DFT results

* rhombohedral antimony, substitutional Cu dopant (Cu_Sb), sublattice concentration 1/32: DFT-LDA substitution energy 1.22 eV
* TeV2 (P4/nmm, No. 129), substitutional Br on the Te site (Br_Te), sublattice concentration 1/8: r2SCAN+D3(BJ) substitution energy -0.09 eV
* cryolite-type sodium hexafluoronickelate(III), substitutional Cl on the F site (Cl_F) (site 2 of 3), sublattice concentration 1/24: HSE06 hybrid DFT substitution energy 2.35 eV
* stannite-type CdCu2SiTe4, substitutional Sc on the Cd site (Sc_Cd), sublattice concentration 1/4: SevenNet-0 (machine-learned potential) substitution energy -1.25 eV
* Bi4Cu3La3 (I-43d, No. 220), substitutional Sb on the Bi site (Sb_Bi), sublattice concentration 1/16: r2SCAN meta-GGA substitution energy -0.46 eV
* Ti2Pd9Ge (P4/mmm), Zn substituting for Pd (site 3 of 4), 1 in 36: PET-MAD-S 1.6 (machine-learned potential) substitution energy 0.25 eV
* AsGaS2Y4 (P2/m, No. 10), substitutional O on the S site (O_S) (site 2 of 2), sublattice concentration 1/8: MACE-MPA-0 (machine-learned potential) substitution energy -0.81 eV
* orthorhombic perovskite GaO3Y, substitutional Sr on the Y site (Sr_Y), sublattice concentration 1/8: MACE-MPA-0 (machine-learned potential) substitution energy 3.20 eV
* Al8CaY3 (R3m, No. 160), substitutional Ni on the Al site (Ni_Al) (site 3 of 4), sublattice concentration 1/32: DFT-LDA (remark: doubtful: it includes the strain energy of another functional's geometry) substitution energy 0.17 eV
* GaMg4Rh (I4/mcm, No. 140), substitutional Pb on the Ga site (Pb_Ga), sublattice concentration 1/4: AM05 (remark: doubtful: it includes the strain energy of another functional's geometry) substitution energy 0.72 eV
* Br6GeRbSc (P312, No. 149), substitutional Ti on the Sc site (Ti_Sc), sublattice concentration 1/6: r2SCAN+D3(BJ) (remark: doubtful: it includes the strain energy of another functional's geometry) substitution energy 2.28 eV
* Cd2Te7Zn5 (P1, No. 1), substitutional Al on the Zn site (Al_Zn) (site 2 of 5), sublattice concentration 1/10: PET-OMat-S (machine-learned potential) substitution energy 0.55 eV
* LaRhNiSi2 (I-4m2), Cu substituting for Ni, 1 in 5: PET-OMat-S (machine-learned potential) substitution energy 0.62 eV
* Ni4UZn (F-43m, No. 216), substitutional Lu on the U site (Lu_U), sublattice concentration 1/4: r2SCAN+SOC substitution energy -0.84 eV
* BaWO4 (C2/c), Pt substituting for W, 1 in 4: HSE06 hybrid DFT substitution energy 11.25 eV
* In5RbS8 (C2/m, No. 12), substitutional Se on the S site (Se_S) (site 4 of 4), sublattice concentration 1/16: MACE-MPA-0 (machine-learned potential) substitution energy 0.07 eV